Calculated properties

| Formula | Symmetry | Case | Functional | Ballistic-limit conductance per cross-sectional area, current crossing the (001) plane [×10¹⁵ S/m²] | Ballistic-limit conductance per cross-sectional area, current crossing the (100) plane [×10¹⁵ S/m²] | Ballistic-limit conductance per cross-sectional area, current crossing the (110) plane [×10¹⁵ S/m²] | Ballistic-limit conductance per cross-sectional area, current crossing the (101) plane [×10¹⁵ S/m²] | Ballistic-limit conductance per cross-sectional area, current crossing the (111) plane [×10¹⁵ S/m²] |
|---|---|---|---|---|---|---|---|---|
| tetragonal Cu₄Nb₅Si₄ | I4/m | geometry optimized at the r²SCAN level | r²SCAN | 0.301 | 0.249 | 0.253 | 0.297 | 0.292 |